DFT results

| Compound | System | Method | Remark | O–O bond distance [Å] | Harmonic wavenumber of the highest localised defect vibration (host immobilised) [cm⁻¹] | Average partial charge of that oxygen from Bader analysis [e] |
|---|---|---|---|---|---|---|
| O2 molecule at an interstitial site in amorphous InGaZnO with an In:Ga:Zn ratio of 2:1:3 | charge -1, as a superoxide ion, with O bonded to Zn at 2.01 Å, and O bonded to Ga at 2.14 Å, Zn at 2.31 Å | r2SCAN meta-GGA | a learned potential made the glass | 1.322 | 1173 | -0.40 |
| an interstitial O2 molecule in amorphous In-Ga oxide (In:Ga = 3:1) | charge -1, as a superoxide ion, with O bonded to In at 2.28 Å, In at 2.33 Å, and O bonded to In at 2.41 Å | r2SCAN meta-GGA | a learned potential made the glass | 1.321 | 1165 | -0.41 |
| interstitial oxygen in low-density amorphous InGaZnO4 (5.53 g/cm³) | charge 0, as a peroxide ion, with O bonded to Ga at 1.91 Å, Zn at 2.02 Å, and O bonded to Zn at 1.90 Å, In at 2.20 Å | r2SCAN meta-GGA | a learned potential made the glass | 1.474 | 902 | -0.70 |
| O2 molecule at an interstitial site in amorphous InGaZnO with an In:Ga:Zn ratio of 2:1:1 | charge 0, as a triplet O2 molecule, with O bonded to In at 2.43 Å, and O bonded to no metal | r2SCAN meta-GGA | a learned potential made the glass | 1.219 | 1458 | -0.08 |
| O2 molecule at an interstitial site in amorphous InGaZnO with an In:Ga:Zn ratio of 1:3:6 | q = 0, molecular O2 (S = 1), no metal–O bonds | r2SCAN meta-GGA | a learned potential made the glass | 1.206 | 1589 | -0.04 |
| O interstitial in amorphous In-Ga-Zn-O (In:Ga:Zn = 1:4:1) | charge 0, as a peroxide ion, with O bonded to Ga at 1.90 Å, Zn at 2.00 Å, and O bonded to Ga at 2.00 Å, Ga at 2.18 Å | r2SCAN meta-GGA | a learned potential made the glass | 1.467 | 915 | -0.71 |
| an interstitial O2 molecule in amorphous In-Zn oxide (In:Zn = 1:3) | charge -1, as a superoxide ion, with O bonded to Zn at 2.24 Å, Zn at 2.42 Å, and O bonded to Zn at 2.02 Å, Zn at 2.43 Å | r2SCAN meta-GGA | a learned potential made the glass | 1.334 | 1128 | -0.41 |
| O2 molecule at an interstitial site in amorphous InGaZnO with an In:Ga:Zn ratio of 1:2:1 | charge -1, as a superoxide ion, with O bonded to Zn at 2.08 Å, Ga at 2.12 Å, and O bonded to In at 2.44 Å, In at 2.59 Å | r2SCAN meta-GGA | a learned potential made the glass | 1.320 | 1189 | -0.41 |
| O2 molecule at an interstitial site in amorphous InGaZnO with an In:Ga:Zn ratio of 3:1:2 | charge -1, as a superoxide ion, with O bonded to Zn at 2.15 Å, Zn at 2.22 Å, Zn at 2.37 Å, and O bonded to In at 2.26 Å | r2SCAN meta-GGA | a learned potential made the glass | 1.339 | 1094 | -0.43 |
| an interstitial O2 molecule in amorphous Ga-Zn oxide (Ga:Zn = 2:1) | charge 0, as a triplet O2 molecule, with O bonded to no metal, and O bonded to no metal | r2SCAN meta-GGA | a learned potential made the glass | 1.205 | 1608 | -0.03 |
| interstitial oxygen in amorphous indium zinc oxide (In:Zn = 1:1) | charge 0, as a peroxide ion, with O bonded to Zn at 2.12 Å, In at 2.19 Å, and O bonded to In at 2.25 Å, In at 2.34 Å, In at 2.55 Å | r2SCAN meta-GGA | a learned potential made the glass | 1.483 | 883 | -0.71 |
| O interstitial in amorphous In-Ga-Zn-O (In:Ga:Zn = 4:1:1) | charge 0, as a peroxide ion, with O bonded to Zn at 2.01 Å, In at 2.21 Å, In at 2.65 Å, and O bonded to In at 2.20 Å, In at 2.26 Å | r2SCAN meta-GGA | a learned potential made the glass | 1.478 | 864 | -0.70 |
| O interstitial in amorphous In-Ga-Zn-O (In:Ga:Zn = 1:3:2) | charge 0, as a peroxide ion, with O bonded to Ga at 1.88 Å, Zn at 2.08 Å, and O bonded to Ga at 1.84 Å | r2SCAN meta-GGA | a learned potential made the glass | 1.504 | 879 | -0.71 |
| an interstitial O2 molecule in amorphous In-Ga-Zn oxide (In:Ga:Zn = 3:2:1) | charge -2, as a peroxide ion, with O bonded to Ga at 1.91 Å, and O bonded to Ga at 1.87 Å, In at 2.09 Å | r2SCAN meta-GGA | a learned potential made the glass | 1.474 | 885 | -0.72 |
| interstitial O in amorphous Ga2O3 | charge 0, as a peroxide ion, with O bonded to Ga at 1.89 Å, Ga at 2.02 Å, and O bonded to Ga at 1.88 Å, Ga at 2.05 Å | r2SCAN meta-GGA | a learned potential made the glass | 1.498 | 909 | -0.71 |
| O2 molecule at an interstitial site in amorphous InGaZnO with an In:Ga:Zn ratio of 5:1:6 | charge 0, as a triplet O2 molecule, with O bonded to Zn at 2.33 Å, and O bonded to In at 2.56 Å | r2SCAN meta-GGA | a learned potential made the glass | 1.220 | 1448 | -0.11 |
| an interstitial O2 molecule in amorphous In-Ga-Zn oxide (In:Ga:Zn = 1:1:4) | charge -1, as a superoxide ion, with O bonded to Ga at 2.16 Å, Zn at 2.25 Å, and O bonded to Zn at 2.29 Å, In at 2.38 Å | r2SCAN meta-GGA | a learned potential made the glass | 1.330 | 1156 | -0.41 |
| single O2 molecule in an interstitial position in amorphous 1:1 Ga-Zn oxide | q = 0, molecular O2 (S = 1), no metal–O bonds | r2SCAN meta-GGA | a learned potential made the glass | 1.214 | 1511 | -0.07 |
| interstitial oxygen in amorphous indium zinc oxide (In:Zn = 1:5) | charge 0, as a peroxide ion, with O bonded to Zn at 1.99 Å, Zn at 2.01 Å, Zn at 2.30 Å, and O bonded to Zn at 1.96 Å, Zn at 2.05 Å | r2SCAN meta-GGA | a learned potential made the glass | 1.479 | 875 | -0.71 |
| peroxide O-O bond arising from self-trapping of holes (net charge +2) in amorphous In-Ga-Zn-O with [In]:[Ga]:[Zn] = 3:1:1 | charge +2, as a peroxide ion, with O bonded to Zn at 1.95 Å, In at 2.22 Å, and O bonded to Ga at 1.90 Å, In at 2.40 Å | r2SCAN meta-GGA | a learned potential made the glass; the holes would rather be in the valence band | 1.476 | 904 | -0.70 |
| interstitial O in amorphous In-Ga oxide (In:Ga = 1:1) | charge 0, as a peroxide ion, with O bonded to In at 2.24 Å, In at 2.39 Å, In at 2.63 Å, and O bonded to In at 2.13 Å, In at 2.17 Å, Ga at 2.34 Å | r2SCAN meta-GGA | a learned potential made the glass | 1.465 | 905 | -0.72 |
| an interstitial O2 molecule in amorphous In-Ga oxide (In:Ga = 1:5) | charge -2, as a peroxide ion, with O bonded to Ga at 1.97 Å, Ga at 2.10 Å, and O bonded to Ga at 1.99 Å | r2SCAN meta-GGA | a learned potential made the glass | 1.473 | 882 | -0.72 |
| amorphous In2O3 containing an O_i defect | charge 0, as a peroxide ion, with O bonded to In at 2.13 Å, In at 2.32 Å, and O bonded to In at 2.18 Å, In at 2.20 Å, In at 2.47 Å | r2SCAN meta-GGA | a learned potential made the glass; the holes would rather be in the valence band | 1.503 | 864 | -0.72 |
| peroxide O-O bond arising from self-trapping of holes (net charge +2) in amorphous In-Ga-Zn-O with [In]:[Ga]:[Zn] = 2:1:2 | charge +2, as a peroxide ion, with O bonded to In at 2.21 Å, In at 2.31 Å, Zn at 2.42 Å, and O bonded to Ga at 2.06 Å, Zn at 2.19 Å, Zn at 2.20 Å | r2SCAN meta-GGA | a learned potential made the glass; the holes would rather be in the valence band | 1.505 | 812 | -0.71 |
| interstitial O in amorphous In-Ga-Zn oxide (In:Ga:Zn = 2:3:1) | charge 0, as a peroxide ion, with O bonded to Ga at 2.11 Å, In at 2.20 Å, In at 2.54 Å, and O bonded to Ga at 2.16 Å, In at 2.17 Å, In at 2.48 Å | r2SCAN meta-GGA | a learned potential made the glass | 1.485 | 885 | -0.72 |
| single O2 molecule in an interstitial position in amorphous 5:1 Ga-Zn oxide | charge 0, as a triplet O2 molecule, with O bonded to Zn at 2.46 Å, and O bonded to no metal | r2SCAN meta-GGA | a learned potential made the glass | 1.207 | 1556 | -0.06 |
| O interstitial in amorphous In-Ga-Zn-O (In:Ga:Zn = 10:1:1) | charge 0, as a peroxide ion, with O bonded to Zn at 2.00 Å, In at 2.14 Å, and O bonded to In at 2.17 Å, In at 2.41 Å | r2SCAN meta-GGA | a learned potential made the glass | 1.494 | 858 | -0.70 |
| interstitial oxygen in amorphous indium zinc oxide (In:Zn = 5:1) | charge 0, as a peroxide ion, with O bonded to Zn at 2.05 Å, In at 2.30 Å, In at 2.37 Å, and O bonded to In at 2.12 Å, In at 2.23 Å, In at 2.39 Å | r2SCAN meta-GGA | a learned potential made the glass | 1.499 | 855 | -0.73 |
| interstitial oxygen in amorphous indium zinc oxide (In:Zn = 1:2) | charge 0, as a peroxide ion, with O bonded to Zn at 2.05 Å, Zn at 2.05 Å, Zn at 2.09 Å, and O bonded to Zn at 2.04 Å, In at 2.19 Å | r2SCAN meta-GGA | a learned potential made the glass | 1.484 | 869 | -0.71 |
| an interstitial O2 molecule in amorphous Ga-Zn oxide (Ga:Zn = 1:5) | charge -1, as a superoxide ion, with O bonded to Ga at 2.19 Å, Zn at 2.49 Å, and O bonded to Zn at 2.02 Å, Zn at 2.11 Å | r2SCAN meta-GGA | a learned potential made the glass | 1.333 | 1096 | -0.43 |